DFT-r2SCAN gives a sulfur-on-phosphorus substitution in tetragonal Ni5InP (space group P4/mmm, tetragonal) (1 out of 4) (remark: doubtful: the average over energy may be far from the value at the Fermi level itself, and can even change the other way) a density of states within about 0.4 eV of the Fermi level of 0.406 states/eV per atom.
DFT-PBEsol gives tetragonal KLi2NiO2 (space group I4/mmm, tetragonal) (remark: doubtful: the average over energy may be far from the value at the Fermi level itself, and can even change the other way) a density of states within about 0.4 eV of the Fermi level of 0.438 states/eV per atom.
DFT-r2SCAN gives a neutral interstitial hydrogen atom in trigonal BaOsBiO6 (space group P312, trigonal) (27 atoms per supercell) a density of states within about 0.4 eV of the Fermi level of 0.286 states/eV per atom, a spin polarisation near the Fermi level of 63.76 %, a net spin moment of the cell of 2 μB and a largest spin moment on one atom of 0.391 μB.
DFT-HSE06 gives a neutral germanium-on-platinum antisite defect in trigonal Pt3Pd3GeSi2 (space group P3, trigonal) (27 atoms per supercell) a density of states within about 0.4 eV of the Fermi level of 0.203 states/eV per atom.
DFT-r2SCAN gives Nb4AlSiC2 (space group P-6m2) a density of states within about 0.4 eV of the Fermi level of 0.362 states/eV per atom.
DFT-r2SCAN predicts that MgCd3Ta2Pd18 (space group I4mm) has a density of states within about 0.4 eV of the Fermi level of 0.638 states/eV per atom and an energy of mixing from Mg2TaPd9 and Cd2TaPd9 in the P4/mmm structure of 0.695 meV/atom.
DFT-r2SCAN predicts that a niobium-on-aluminum substitution in L12 TiAl3 (space group Pm-3m, cubic) (1 out of 24) has a density of states within about 0.4 eV of the Fermi level of 0.480 states/eV per atom.
DFT-PBEsol gives Ni substituting for Cu in LaCuO3 (space group R-3c) (1 in 8) a density of states within about 0.4 eV of the Fermi level of 0.273 states/eV per atom.
DFT-PBEsol gives a hydrogen-on-nitrogen substitution (site 1 of 2) in monoclinic Nb3CN2 (space group P21, monoclinic) (1 out of 8) a density of states within about 0.4 eV of the Fermi level of 0.373 states/eV per atom.
rMS-RPBEl gives triclinic Ba5Mg4Au4 (space group P-1, triclinic) a density of states within about 0.4 eV of the Fermi level of 0.745 states/eV per atom.
DFT-PBEsol gives V substituting for Ti (14-fold site) in HfTi4N (space group P-1) (1 in 24) a density of states within about 0.4 eV of the Fermi level of 0.950 states/eV per atom.
DFT (LDA) predicts that tetragonal Ba2InGa3Ge4 (space group P-4m2, tetragonal) has a density of states within about 0.4 eV of the Fermi level of 0.380 states/eV per atom.